Calculated properties

We ran PET-MAD-S 1.6 (machine-learned potential) on intermetallic TiTaPtZn [P4mm, tetragonal] and found that its lowest optical phonon at the zone centre (negative if imaginary) is 78.49 cm⁻¹.

When a 2D form of Sc2Se2Te (biaxial in-plane strain ε = +3.6%) is calculated with r2SCAN meta-GGA (remark: without LO-TO splitting), the highest zone-center phonon is 249 cm-1.

When AsBaCaLuO6 [P4_2/mmc, tetragonal] (+2% biaxial strain parallel to (001)) is calculated with DFT (PBE) (remark: doubtful), the hole mass (harmonic mean over directions) is 1.333 m_e and the energy relative to the unstrained cell is 9.287 meV/atom.

When a 2D form of zinc oxide ZnO is calculated with DFT-LDA, the electron affinity is 3.7 eV.